First-principles data

With PBE0, we obtain for elpasolite cesium sodium yttrium fluoride in No. 225 a mean atomic volume of 19 Å³ per atom.
Calculations on anti-Ruddlesden-Popper Sr4Sb2O with PBE yield a magnetic moment of 0.0 μ_B/atom.